| crystal | case | functional | remark | result |
|---|---|---|---|---|
| low-k organosilicate glass (SiCOH) with a 2:3 CH3:Si ratio (Si27C18O45H54 supercell) | one CO2 molecule, at one cell's bottleneck, centred 2.02 Å from the nearest atom of the undisturbed glass, closest contact O to H 2.14 Å | r2SCAN on r2SCAN+rVV10 geometries | not checked against measurements; the glass is a bond-switching model | activation energy of permeability (peak of the lowest-barrier path across the glass, gas-phase reference) 0.57 eV; diffusion activation energy E_D (maximum along the most favourable pathway through the glass, measured from the most stable site) 0.62 eV |
| vitreous Si4O5N2 | one Kr atom | r2SCAN+rVV10 | not checked against measurements; a learned potential made the glass | median permeation barrier over 5 cells (highest point on the lowest-barrier path through the glass, relative to the free gas) 3.03 eV; permeation barrier height ΔE‡ + ΔZPE (highest point of the easiest path through the glass minus the free gas, median of 5 cells) 3.06 eV; median diffusion barrier over 5 cells (highest point on the lowest-barrier path through the glass, relative to the lowest-energy site) 3.31 eV; ZPE-corrected diffusion barrier (highest point on the lowest-barrier path through the glass, relative to the most stable site, median of 5 cells) 3.32 eV |
| fluorinated silicate glass (SiOF) containing 7 at.% F (Si36F8O68 cell) | one NO molecule, at one cell's bottleneck, centred 2.49 Å from the nearest atom of the undisturbed glass, closest contact N to F 2.58 Å | r2SCAN on r2SCAN+rVV10 geometries | not checked against measurements; the glass is a bond-switching model; the search can miss sites where the gas takes an electron or reacts | activation energy of permeability (peak of the lowest-barrier path across the glass, gas-phase reference) 0.22 eV; diffusion activation energy E_D (maximum along the most favourable pathway through the glass, measured from the most stable site) 0.36 eV |
| vitreous MgSiO3 | one H2 molecule, at one cell's bottleneck, in a ring of 4 Mg, 1 Si and 5 O atoms, centred 1.81 Å from the nearest atom of the undisturbed glass, closest contact H to O 1.87 Å | r2SCAN on r2SCAN+rVV10 geometries | not checked against measurements; a learned potential made the glass; bonds of the glass change; counted from a lower form of the glass | activation energy of permeability (peak of the lowest-barrier path across the glass, gas-phase reference) 1.04 eV; diffusion activation energy E_D (maximum along the most favourable pathway through the glass, measured from the most stable site) 1.08 eV |
| amorphous Si28B6P4O75 (BPSG, 3 B : 2 P : 14 Si) | one HF molecule | rev-vdW-DF2 on r2SCAN+rVV10 geometries | not checked against measurements; the glass is a bond-switching model; for the intact gas, which may also react with the glass | median permeation barrier over 5 cells (highest point on the lowest-barrier path through the glass, relative to the free gas) -0.02 eV; median diffusion barrier over 5 cells (highest point on the lowest-barrier path through the glass, relative to the lowest-energy site) 0.73 eV |
| amorphous Si42C10O64 cell representing H-free SiOC with 9 at.% C | one NO molecule, at one cell's bottleneck, in a ring of 7 Si and 7 O atoms, centred 2.29 Å from the nearest atom of the undisturbed glass, closest contact O to O 2.50 Å | PBE0-D3(BJ) on r2SCAN+rVV10 geometries | not checked against measurements; the glass is a bond-switching model; the search can miss sites where the gas takes an electron or reacts; the barrier is only a lower bound for its path | activation energy of permeability (peak of the lowest-barrier path across the glass, gas-phase reference) 0.55 eV; diffusion activation energy E_D (maximum along the most favourable pathway through the glass, measured from the most stable site) 0.88 eV |
| vitreous Si2N2O | one H2O molecule, at one cell's bottleneck, centred 1.94 Å from the nearest atom of the undisturbed glass, closest contact H to O 1.62 Å | rev-vdW-DF2 on r2SCAN+rVV10 geometries | not checked against measurements; a learned potential made the glass; for the intact gas, which may also react with the glass; the gas reacts beyond the saddle | activation energy of permeability (peak of the lowest-barrier path across the glass, gas-phase reference) 2.27 eV; diffusion activation energy E_D (maximum along the most favourable pathway through the glass, measured from the most stable site) 2.84 eV |
| hydrogenated amorphous silicon carbonitride (SiCN:H) with 39% H (modelled as Si36N22C28H54) | one Ne atom, at one cell's bottleneck, in a ring of 13 Si, 10 C and 3 N atoms, centred 2 Å from the nearest atom of the undisturbed glass, closest contact Ne to H 2.12 Å | rev-vdW-DF2 on r2SCAN+rVV10 geometries | not checked against measurements; the glass is a bond-switching model | activation energy of permeability (peak of the lowest-barrier path across the glass, gas-phase reference) 0.26 eV; diffusion activation energy E_D (maximum along the most favourable pathway through the glass, measured from the most stable site) 0.35 eV |
| densified amorphous SiO2 network | one CH4 molecule, at one cell's bottleneck, in a ring of 7 Si and 7 O atoms, centred 1.84 Å from the nearest atom of the undisturbed glass, closest contact H to O 1.82 Å | r2SCAN+rVV10 | not checked against measurements; the glass is a bond-switching model | activation energy of permeability (peak of the lowest-barrier path across the glass, gas-phase reference) 2.89 eV; diffusion activation energy E_D (maximum along the most favourable pathway through the glass, measured from the most stable site) 2.86 eV; ZPE correction to the permeation barrier 0.19 eV |
| amorphous organosilica (SiCOH) with a quarter of its siloxane linkages replaced by Si-CH2-Si (represented by Si32C16O48H32) | one HCl molecule, at one cell's bottleneck, in a ring of 9 Si, 3 C and 6 O atoms, centred 2.11 Å from the nearest atom of the undisturbed glass, closest contact H to O 1.87 Å | rev-vdW-DF2 on r2SCAN+rVV10 geometries | not checked against measurements; the glass is a bond-switching model; the top is approximate, as no saddle converged | activation energy of permeability (peak of the lowest-barrier path across the glass, gas-phase reference) 0.80 eV; diffusion activation energy E_D (maximum along the most favourable pathway through the glass, measured from the most stable site) 1.24 eV |
| hydrogenated amorphous silicon nitride (SiN:H) with 20% H (modelled as Si44N62H26) | one N2 molecule, at one cell's bottleneck, in a ring of 6 Si and 6 N atoms, centred 1.07 Å from the nearest atom of the undisturbed glass, closest contact N to H 2.14 Å | r2SCAN on r2SCAN+rVV10 geometries | not checked against measurements; the glass is a bond-switching model; for the intact gas, which may also react with the glass | activation energy of permeability (peak of the lowest-barrier path across the glass, gas-phase reference) 3.94 eV; diffusion activation energy E_D (maximum along the most favourable pathway through the glass, measured from the most stable site) 4.06 eV |
| organosilicate glass (SiCOH) with CH3/Si = 1/3 (Si30C10O55H30 model) | one CO2 molecule, at one cell's bottleneck, centred 2.36 Å from the nearest atom of the undisturbed glass, closest contact O to H 2.35 Å | PBE0-D3(BJ) on r2SCAN+rVV10 geometries | not checked against measurements; the glass is a bond-switching model; one of the path's saddles is unconfirmed, so the barrier may be too low | activation energy of permeability (peak of the lowest-barrier path across the glass, gas-phase reference) 0.57 eV; diffusion activation energy E_D (maximum along the most favourable pathway through the glass, measured from the most stable site) 0.94 eV |
| amorphous SiO2 with one OH group to six Si (modelled as Si36O75H6) | one Kr atom, at one cell's bottleneck, in a ring of 7 Si and 7 O atoms, centred 2.16 Å from the nearest atom of the undisturbed glass, closest contact Kr to O 2.75 Å | r2SCAN+rVV10 | not checked against measurements; the glass is a bond-switching model | activation energy of permeability (peak of the lowest-barrier path across the glass, gas-phase reference) 1.34 eV; diffusion activation energy E_D (maximum along the most favourable pathway through the glass, measured from the most stable site) 1.67 eV; ZPE correction to the permeation barrier 0.02 eV |
| P2O5-SiO2 glass with an atomic ratio Si:P of 8:1 (model composition Si32P4O74) | one Ne atom, at one cell's bottleneck, in a ring of 5 Si, 1 P and 6 O atoms, centred 2.13 Å from the nearest atom of the undisturbed glass, closest contact Ne to O 2.40 Å | rev-vdW-DF2 on r2SCAN+rVV10 geometries | not checked against measurements; the glass is a bond-switching model | activation energy of permeability (peak of the lowest-barrier path across the glass, gas-phase reference) 0.65 eV; diffusion activation energy E_D (maximum along the most favourable pathway through the glass, measured from the most stable site) 0.74 eV |
| SiBCN (amorphous, 8 at% H, model formula Si28B24N54C8H10) | one CO2 molecule | r2SCAN+rVV10 | not checked against measurements; the glass is a bond-switching model; for the intact gas, which may also react with the glass; may be too low, as a cell with no path isn't counted; in some cells the gas reacts beyond the saddle | median permeation barrier over 3 cells (highest point on the lowest-barrier path through the glass, relative to the free gas) 0.73 eV; permeation barrier height ΔE‡ + ΔZPE (highest point of the easiest path through the glass minus the free gas, median of 3 cells) 0.76 eV; median diffusion barrier over 3 cells (highest point on the lowest-barrier path through the glass, relative to the lowest-energy site) 1.29 eV; ZPE-corrected diffusion barrier (highest point on the lowest-barrier path through the glass, relative to the most stable site, median of 3 cells) 1.29 eV |
| vitreous HfSiO4 | one Kr atom, at one cell's bottleneck, in a ring of 3 Hf, 4 Si and 7 O atoms, centred 1.6 Å from the nearest atom of the undisturbed glass, closest contact Kr to O 2.69 Å | r2SCAN+rVV10 | not checked against measurements; a learned potential made the glass | activation energy of permeability (peak of the lowest-barrier path across the glass, gas-phase reference) 2.66 eV; diffusion activation energy E_D (maximum along the most favourable pathway through the glass, measured from the most stable site) 2.88 eV; ZPE correction to the permeation barrier 0.02 eV |
| organosilicate glass (SiCOH) with one methyl group to each Si (modelled as Si22C22O33H66) | one H2O molecule, at one cell's bottleneck, centred 1.71 Å from the nearest atom of the undisturbed glass, closest contact H to O 1.87 Å | r2SCAN+rVV10 | not checked against measurements; the glass is a bond-switching model; a lower path may be missing | activation energy of permeability (peak of the lowest-barrier path across the glass, gas-phase reference) -0.14 eV; diffusion activation energy E_D (maximum along the most favourable pathway through the glass, measured from the most stable site) 0.42 eV; ZPE correction to the permeation barrier 0.10 eV |
| vitreous HfO2 | one Ar atom, at one cell's bottleneck, in a ring of 4 Hf and 4 O atoms, centred 1.78 Å from the nearest atom of the undisturbed glass, closest contact Ar to O 2.40 Å | PBE0-D3(BJ) on r2SCAN+rVV10 geometries | not checked against measurements; a learned potential made the glass; bonds of the glass change; a lower path may be missing | activation energy of permeability (peak of the lowest-barrier path across the glass, gas-phase reference) 5.16 eV; diffusion activation energy E_D (maximum along the most favourable pathway through the glass, measured from the most stable site) 3.51 eV |
| SiOCN (amorphous, 11 at% H, model formula Si40O40N18C10H14) | one N2 molecule, at one cell's bottleneck, in a ring of 10 Si, 2 C, 2 N and 6 O atoms, centred 2.19 Å from the nearest atom of the undisturbed glass, closest contact N to H 2.31 Å | r2SCAN on r2SCAN+rVV10 geometries | not checked against measurements; the glass is a bond-switching model; for the intact gas, which may also react with the glass | activation energy of permeability (peak of the lowest-barrier path across the glass, gas-phase reference) 1.08 eV; diffusion activation energy E_D (maximum along the most favourable pathway through the glass, measured from the most stable site) 1.16 eV |
| amorphous SiOₓ with x = 1.75 (modelled as Si40O70) | one Ar atom, at one cell's bottleneck, in a ring of 8 Si and 7 O atoms, centred 2.54 Å from the nearest atom of the undisturbed glass, closest contact Ar to O 2.77 Å | rev-vdW-DF2 on r2SCAN+rVV10 geometries | not checked against measurements; the glass is a bond-switching model | activation energy of permeability (peak of the lowest-barrier path across the glass, gas-phase reference) 0.59 eV; diffusion activation energy E_D (maximum along the most favourable pathway through the glass, measured from the most stable site) 0.86 eV |
| vitreous Ta2O5 | one H2O molecule, at one cell's bottleneck, in a ring of 5 Ta and 5 O atoms, centred 1.7 Å from the nearest atom of the undisturbed glass, closest contact H to O 1.77 Å | PBE0-D3(BJ) on r2SCAN+rVV10 geometries | not checked against measurements; a learned potential made the glass; for the intact gas, which may also react with the glass; a lower path may be missing | activation energy of permeability (peak of the lowest-barrier path across the glass, gas-phase reference) 1.15 eV; diffusion activation energy E_D (maximum along the most favourable pathway through the glass, measured from the most stable site) 2.27 eV |
| vitreous ZrO2 | one N2 molecule, at one cell's bottleneck, centred 1.51 Å from the nearest atom of the undisturbed glass, closest contact N to O 2.03 Å | r2SCAN+rVV10 | not checked against measurements; a learned potential made the glass; for the intact gas, which may also react with the glass; one of the path's saddles is unconfirmed, so the barrier may be too low; a lower path may be missing | activation energy of permeability (peak of the lowest-barrier path across the glass, gas-phase reference) 4.98 eV; diffusion activation energy E_D (maximum along the most favourable pathway through the glass, measured from the most stable site) 3.40 eV; ZPE correction to the permeation barrier 0.08 eV |
| vitreous GeS2 | one H2 molecule, at one cell's bottleneck, in a ring of 9 Ge and 8 S atoms, centred 2.37 Å from the nearest atom of the undisturbed glass, closest contact H to S 2.49 Å | r2SCAN on r2SCAN+rVV10 geometries | not checked against measurements; a learned potential made the glass; the top is approximate, as no saddle converged | activation energy of permeability (peak of the lowest-barrier path across the glass, gas-phase reference) 0.36 eV; diffusion activation energy E_D (maximum along the most favourable pathway through the glass, measured from the most stable site) 0.38 eV |
| hydrogenated amorphous silicon carbide (a-SiC:H, 42 at.% H, Si40C44H60 cell) | one Ne atom, at one cell's bottleneck, in a ring of 12 Si and 12 C atoms, centred 1.52 Å from the nearest atom of the undisturbed glass, closest contact Ne to H 1.95 Å | r2SCAN on r2SCAN+rVV10 geometries | not checked against measurements; the glass is a bond-switching model | activation energy of permeability (peak of the lowest-barrier path across the glass, gas-phase reference) 1.09 eV; diffusion activation energy E_D (maximum along the most favourable pathway through the glass, measured from the most stable site) 1.02 eV |
| hydrogenated amorphous silicon (a-Si:H) containing 10% hydrogen (H12Si108 supercell) | one H2O molecule, at one cell's bottleneck, in a ring of 10 Si atoms, centred 1.96 Å from the nearest atom of the undisturbed glass, closest contact O to Si 1.94 Å | r2SCAN on r2SCAN+rVV10 geometries | not checked against measurements; a learned potential made the glass; bonds of the glass change; for the intact gas, which may also react with the glass; the gas is partly an ion, which semilocal DFT favours; a lower path may be missing | activation energy of permeability (peak of the lowest-barrier path across the glass, gas-phase reference) 2.83 eV; diffusion activation energy E_D (maximum along the most favourable pathway through the glass, measured from the most stable site) 3.13 eV |
| vitreous Si3N4 | one Ar atom, at one cell's bottleneck, in a ring of 6 Si and 6 N atoms, centred 1.08 Å from the nearest atom of the undisturbed glass, closest contact Ar to Si 2.13 Å | PBE0-D3(BJ) on r2SCAN+rVV10 geometries | not checked against measurements; a learned potential made the glass; bonds of the glass change | activation energy of permeability (peak of the lowest-barrier path across the glass, gas-phase reference) 6.91 eV; diffusion activation energy E_D (maximum along the most favourable pathway through the glass, measured from the most stable site) 5.99 eV |
| hydrogenated amorphous silicon carbonitride (SiCN:H) with 21% H (modelled as Si46N32C26H28) | one NO molecule, at one cell's bottleneck, centred 1.83 Å from the nearest atom of the undisturbed glass, closest contact O to H 1.93 Å | r2SCAN+rVV10 | not checked against measurements; the glass is a bond-switching model; the search can miss sites where the gas takes an electron or reacts; for the intact gas, which may also react with the glass; the gas reacts beyond the saddle | activation energy of permeability (peak of the lowest-barrier path across the glass, gas-phase reference) 0.89 eV; diffusion activation energy E_D (maximum along the most favourable pathway through the glass, measured from the most stable site) 1.27 eV; ZPE correction to the permeation barrier 0.05 eV |
| hydrogenated amorphous carbon (a-C:H) with 36% H (modelled as C96H54) | one triplet O2 molecule | r2SCAN+rVV10 | not checked against measurements; the glass is a bond-switching model; the search can miss sites where the gas takes an electron or reacts; in some cells a lower path may be missing, or another electronic state may be lower, or the top is approximate, as no saddle converged | median permeation barrier over 5 cells (highest point on the lowest-barrier path through the glass, relative to the free gas) 1.27 eV; permeation barrier height ΔE‡ + ΔZPE (highest point of the easiest path through the glass minus the free gas, median of 5 cells) 1.32 eV; median diffusion barrier over 5 cells (highest point on the lowest-barrier path through the glass, relative to the lowest-energy site) 1.33 eV; ZPE-corrected diffusion barrier (highest point on the lowest-barrier path through the glass, relative to the most stable site, median of 5 cells) 1.34 eV |